First-principles data

DFT (r2SCAN) predicts that hexagonal ScFe4B (P6/mmm) has a states at the Fermi level per eV per atom of its element (Sc 3d) of 0.29, a states at the Fermi level per eV per atom of its element (Fe 3d) of 0.36 and a states at the Fermi level per eV per atom of its element (B 2p) of 0.19.